First-principles data

Compound & System & Method & Remark & E$_{seg}$ vs. substitutional solute in bulk Mo (E$_{seg}$ < 0: segregation favored) [eV] \\
\hline
Au at the Σ9 symmetric tilt boundary with GB plane (114) and tilt axis [1$\bar{1}$0] in bcc Mo & most open Mo substitutional site, solute coverage 1/0.84 nm⁻² & r2SCAN meta-GGA & this method missed its lab check & -1.33 \\